MgNiO2 [No. 47], -4.5% [001] uniaxial strain
functional: TASK
largest spin moment on one atom: 1.538 μB

SrMoF6 [No. 149], (11-20) biaxial strain, ε = +0.8%
functional: PBEsol
largest spin moment on one atom: 1.233 μB
energy relative to the unstrained cell: 0.199 meV/atom
mean in-plane stress, positive in tension: 0.257 GPa

CaFe2I6 [No. 12], constrained to the PbFe2I6 lattice
functional: rVV10
remark: doubtful: the cell isn't fully relaxed
largest spin moment on one atom: 3.475 μB

ZnLa2VO6 [No. 148]
functional: PBEsol+U
largest spin moment on one atom: 0.953 μB

CoFeO3 [No. 161], constrained to the TiFeO3 lattice
functional: PBEsol
largest spin moment on one atom: 3.474 μB

manganese niobate [No. 12]
functional: MVS
largest spin moment on one atom: 4.571 μB

CrAlH6 [No. 148]
functional: AK13
largest spin moment on one atom: 3.098 μB

Mg2EuAs2 [No. 164], (0001) biaxial strain, ε = -0.5%
functional: HSE06
largest spin moment on one atom: 6.968 μB
energy relative to the unstrained cell: 0.479 meV/atom
mean in-plane stress, positive in tension: -0.627 GPa

VMoF6 [No. 148]
functional: HISS
largest spin moment on one atom: 2.038 μB

RbCrF6 [No. 148], (0001) biaxial strain, ε = -2.4%
functional: r2SCAN
largest spin moment on one atom: 0.908 μB
energy relative to the unstrained cell: 2.809 meV/atom
mean in-plane stress, positive in tension: -1.361 GPa

chromium(III) sulfide [No. 167]
functional: LDA
largest spin moment on one atom: 3.236 μB
expt.: Cr2S3 (β, R-3): ordered moment 1.72 μB (for Cr, 4.2 K, Cr I site)

CrBr2Cl [No. 1]
functional: r2SCAN+rVV10
largest spin moment on one atom: 2.876 μB